rev-vdW-DF2 run on Ni2CuAuTe8 (C2/m) finished: electronic DOS in a window of about ±0.4 eV centered on the Fermi energy = 0.582 states/eV per atom
r2SCAN run on orthorhombic Ir-Rh-Al compound IrRh3Al12 (Imm2), +5.4% shear strain between [100] and [001] finished: electronic DOS in a window of about ±0.4 eV centered on the Fermi energy = 0.187 states/eV per atom, energy difference ΔE with respect to the unstrained lattice = 7.160 meV/atom, τ_shear = 2.788 GPa
LDA run on tetragonal MgMnSe2 (magnesium manganese selenide) (P4/mmm), at 10 GPa (remark: not the ground state) finished: electronic DOS in a window of about ±0.4 eV centered on the Fermi energy = 0.491 states/eV per atom, electron spin polarization in an energy window around EF = -39.80 %, maximum local spin moment = 3.522 μB, magneto-crystalline anisotropy energy per atom (positive values indicate an easy axis) = -0.001 meV/atom, magneto-crystalline anisotropy energy (MAE) per volume (positive values favour an easy axis) = -0.013 MJ/m³, orbital part of the moment on the most strongly magnetic element = 0.036 μB
HSEsol run on Nb7Pt (R-3m) finished: electronic DOS in a window of about ±0.4 eV centered on the Fermi energy = 0.622 states/eV per atom
r²SCAN+rVV10 run on monoclinic ordered Ti2Mo0.5W0.5SeTe5 (Cm), -3% uniaxial strain along [010] finished: electronic DOS in a window of about ±0.4 eV centered on the Fermi energy = 0.683 states/eV per atom, energy difference ΔE with respect to the unstrained lattice = 6.113 meV/atom, axial stress under uniaxial loading (tensile positive) = -2.535 GPa
HSE06 run on tetragonal As1 Cu1 Se4 (I4_1md) finished: electronic DOS in a window of about ±0.4 eV centered on the Fermi energy = 0.469 states/eV per atom
PBEsol+SOC run on cubic PuAl3 finished: electronic DOS in a window of about ±0.4 eV centered on the Fermi energy = 1.081 states/eV per atom, maximum local spin moment = 4.689 μB, largest orbital moment magnitude on any atom = 1.928 μB
r2SCAN run on monoclinic Nb1 S2 Se2 W1 (Pm) finished: electronic DOS in a window of about ±0.4 eV centered on the Fermi energy = 0.346 states/eV per atom
HSE06+D3(BJ) run on TaMo3SSe7 (Pm) finished: electronic DOS in a window of about ±0.4 eV centered on the Fermi energy = 0.213 states/eV per atom
r2SCAN run on Sr9Cd4Bi9 (Pbam) finished: electronic DOS in a window of about ±0.4 eV centered on the Fermi energy = 0.275 states/eV per atom
rev-vdW-DF2 run on MnN2Se2 (C2/m), spins parallel finished: electronic DOS in a window of about ±0.4 eV centered on the Fermi energy = 0.267 states/eV per atom, electron spin polarization in an energy window around EF = -38.68 %, maximum local spin moment = 2.734 μB
rev-vdW-DF2 run on hexagonal TiMo2TaSe8 (titanium molybdenum tantalum selenide) (P-6m2), on the lattice of TiMo2TaS8 finished: electronic DOS in a window of about ±0.4 eV centered on the Fermi energy = 0.370 states/eV per atom
MVS run on TiCoRhSi (Cmmm), at 10 GPa finished: electronic DOS in a window of about ±0.4 eV centered on the Fermi energy = 0.616 states/eV per atom
AM05 run on monoclinic Li2GaMnSe4 (lithium gallium manganese selenide) (P2/m), no spin finished: electronic DOS in a window of about ±0.4 eV centered on the Fermi energy = 0.823 states/eV per atom
r2SCAN run on cubic SiP2 (silicon diphosphide) (Pa-3), on the lattice of GeP2 finished: electronic DOS in a window of about ±0.4 eV centered on the Fermi energy = 0.130 states/eV per atom, shear modulus (VRH average) = 63.97 GPa, aggregate Young's modulus Y (VRH) = 143.3 GPa, C11 = 121.4 GPa, C12 = 33.50 GPa, C44 = 82.27 GPa
r2SCAN run on tetragonal Nb4Ga4BiSb3 (niobium gallium bismuth antimonide) (I4mm) finished: electronic DOS in a window of about ±0.4 eV centered on the Fermi energy = 0.461 states/eV per atom
PBEsol run on Ca3FeNb2O9 (P-3m1), at 6 GPa (remark: doubtful: the run may have ended in a false, metastable or unconverged electronic or spin state) finished: electronic DOS in a window of about ±0.4 eV centered on the Fermi energy = 0.176 states/eV per atom, electron spin polarization in an energy window around EF = -59.26 %, maximum local spin moment = 3.537 μB
WC run on orthorhombic Cr-Pd compound CrPd2 (Fmmm) finished: electronic DOS in a window of about ±0.4 eV centered on the Fermi energy = 0.843 states/eV per atom, maximum local spin moment = 2.383 μB
rev-vdW-DF2 run on monoclinic Mg2WN3 (magnesium tungsten nitride) (C2/c) finished: electronic DOS in a window of about ±0.4 eV centered on the Fermi energy = 0.146 states/eV per atom
HSE06+D3(BJ) run on trigonal ordered Ta0.5Nb0.5S2 (P-3m1), +2% biaxial strain in the (0001) plane, other dimensions held finished: electronic DOS in a window of about ±0.4 eV centered on the Fermi energy = 0.589 states/eV per atom, energy difference ΔE with respect to the unstrained lattice = 12.19 meV/atom, direction-averaged in-plane stress σip (positive for tension) = 5.412 GPa
r2SCAN run on trigonal Fe-Sn-Al compound Fe7SnAl4 (P-3m1) finished: electronic DOS in a window of about ±0.4 eV centered on the Fermi energy = 0.628 states/eV per atom, electron spin polarization in an energy window around EF = -53.40 %, maximum local spin moment = 2.698 μB
BEEF-vdW run on rhombohedral Pt3PdSe8 (platinum palladium selenide) (R-3m), on the lattice of Pt3PdS8 finished: electronic DOS in a window of about ±0.4 eV centered on the Fermi energy = 0.331 states/eV per atom
r²SCAN+D4 run on AgAlTe2 (Amm2) finished: electronic DOS in a window of about ±0.4 eV centered on the Fermi energy = 0.147 states/eV per atom
PBEsol run on tetragonal SrAcFeO4 (strontium actinium iron oxide) (I4mm), spins up-up-down finished: electronic DOS in a window of about ±0.4 eV centered on the Fermi energy = 0.381 states/eV per atom, electron spin polarization in an energy window around EF = -12.65 %, maximum local spin moment = 3.569 μB, energy difference E − E(ferromagnetic start) = 84.44 meV per Fe atom
r2SCAN run on trigonal TiNbC (titanium niobium carbide) (P-3m1), P-3m1 order with 25% unlike pairs finished: electronic DOS in a window of about ±0.4 eV centered on the Fermi energy = 0.705 states/eV per atom, energy relative to the P-3m1 ordering with 12% unlike pairs = 24.15 meV/atom
LDA run on Hf6Zn7 (R-3m) finished: electronic DOS in a window of about ±0.4 eV centered on the Fermi energy = 0.856 states/eV per atom
PBEsol+D3(BJ)-ATM run on Chevrel-phase UMo6S8, +1% biaxial strain in the (10-10) plane finished: electronic DOS in a window of about ±0.4 eV centered on the Fermi energy = 0.534 states/eV per atom, electron spin polarization in an energy window around EF = 74.48 %
HSE06 run on monoclinic ordered Hf2CoAs0.75P0.25 (Cm) finished: electronic DOS in a window of about ±0.4 eV centered on the Fermi energy = 0.467 states/eV per atom
HSE06 run on rhombohedral Ga (gallium) (R-3m) finished: electronic DOS in a window of about ±0.4 eV centered on the Fermi energy = 0.171 states/eV per atom
r2SCAN run on Nb4AlN3 (P63/mmc) finished: electronic DOS in a window of about ±0.4 eV centered on the Fermi energy = 0.421 states/eV per atom
vdW-DF3-opt2 run on monoclinic C8H7Cl4N2O2 (P2_1/m), at 3 GPa finished: electronic DOS in a window of about ±0.4 eV centered on the Fermi energy = 0.042 states/eV per atom
PBEsol run on ZrTaTi2V2Ru2 (P-4m2) finished: electronic DOS in a window of about ±0.4 eV centered on the Fermi energy = 1.137 states/eV per atom, maximum local spin moment = 1.088 μB